O5V2 in C2/m, No. 12 by HSE06 -> calculated VBM–CBM gap 3.14 eV; vs experimental value: O5V2 (Pmmn): band gap 2.1 eV
BiClTe in P6_3mc, No. 186 by r2SCAN+rVV10 -> density 6.23 g/cm³, decomposition energy (negative if stable) -27 meV per atom, cohesive energy (E_coh) 2.84 eV per atom
Ac2Ge2O7 in P2_1/c, No. 14, temperature: 300, mass of: O, mass: 32.0 by Boltzmann equation in r2SCAN, with O's mass set to 32 -> r²SCAN BTE mode-averaged phonon linewidth normalized by frequency at room temperature with mass substitution on one element 2.11 %, share of κ_lat due to interband phonon tunnelling at room temperature (r2SCAN, Boltzmann equation, mass substitution on one element) 21.22 %, 4-phonon to total scattering rate ratio τ_4ph⁻¹/τ_tot⁻¹ for heat-carrying modes with one element's mass rescaled (phonon BTE, r2SCAN, 300 K) 6.2 %, mean free path above which phonons carry half of the heat at room temperature (Boltzmann transport equation, r²SCAN, altered mass for one element) 16.7 nm
Al4Sr in I4/mmm, No. 139 by r2SCAN, from the optical spectrum -> ωp,intra 4.39 eV
CaCuO2 in Cmcm, No. 63 by r2SCAN+U -> maximum on-site magnetic moment 0.59 Bohr magnetons, Js 0.00 T, energetic preference for ferromagnetism over the lowest-lying alternative ordering -153 meV per magnetic atom; vs experimental value: CaCuO2 (P4/mmm): ordered moment 0.51 μB (for Cu)
Mg2N3Ta in Cmc2_1, No. 36 by r2SCAN -> density 5.70 g/cm³, decomposition energy (negative if stable) 53 meV per atom, cohesive energy (E_coh) 5.56 eV per atom
BiMg30O32 in P4/mmm by r2SCAN (remark: the magnetic order is undecided) -> total magnetic moment per atom 0.02 μ_B/atom
HgS in C2/c, temperature: 600, bands: hse06, carriers: electrons, doping: 19 by perturbation theory (r2SCAN) -> electronic relative permittivity εel provided to AMSET 6.7